* RhLaGe, (11-20)-oriented film, about 8 Å thick (on the ordered crystal's own axes), with Si for the outermost Ge: GGA-PBEsol calculated band gap 0.0 eV
* CuSrAs, (11-20)-oriented film, about 8 Å thick (on the ordered crystal's own axes), with P for the outermost As: r²SCAN ionization energy 3.1 eV
* tetragonal CdMgSe2 (No. 115): GGA-PBEsol hole mass (harmonic mean over directions) 0.331 m_e, energy of mixing from CdSe and MgSe in the F-43m structure 2.042 meV/atom
* orthorhombic Ni3La3Ge2 (No. 63), (001) surface, 7.9 Å film: BEEF-vdW work function 3.5 eV
* monoclinic Pb7S3Se4 (No. 12), (100) surface, 8.6 Å film: HSE06 calculated smallest direct gap 0.967 eV
* monoclinic V2Y2O7 (No. 12), (110) surface, 16.0 Å film: GGA-PBEsol surface energy 1.0 J/m2
* NdO2 (C2/m), (010) surface, 8.0 Å film: GGA-PBEsol mean distance to the nearest neighbour 1.979 Å, distance between the film's outermost nuclei 5.995 Å, shortest distance between two atoms 1.468 Å
* Cd5ZnSTe5 (P3m1), neutral Cd vacancy (site 3 of 5), 36-atom cell, from the pure elements: r²SCAN defect formation energy 2.9 eV